We ran r2SCAN on the (010) surface of CaYCu3 (space group Cmcm) and found that its γ_surf is 0.5 J m-2.

We ran r2SCAN on the (110) surface of AgBiW2O8 (space group C2/m) and found that its γ_surf is 0.3 J m-2.

When the (10-10) surface of Sc3Si5 (space group P-62m) is calculated with r2SCAN, the γ_surf is 1.0 J m-2.

We ran r2SCAN on YPdAu2(012) (space group Pmmn, #59) and found that its γ_surf is 1.3 J m-2.